compound  symmetry  case  method  result  measured
GaIn3N4  Pm, No. 6  -  PBE  lattice parameter a 6.982 Å; cell parameter along the b axis 3.475 Å; cell length c 10.44 Å; mass density 6.535 g/cm³; avg. NN distance rNN 2.087 Å; lattice angle β of the conventional cell 109.4 °  -
CrTiC2 (11-20)  R-3m, No. 166  film 8.8 angstroms in thickness  LDA  DOS within ~0.2 eV of EF 0.476 states/eV per atom  -
A-lanthanum(III) oxide (0001)  -  film 6.2 angstroms in thickness  PBE  conduction band minimum below the vacuum level 1.79 eV  La2O3 (P-3m1): electron affinity 1.9 eV
Cd4SSe3  P3m1, No. 156  Te-on-Se substitution (site 2 of 3), site fraction 1/12  PBEsol  substitution energy E_sub 0.51 eV  -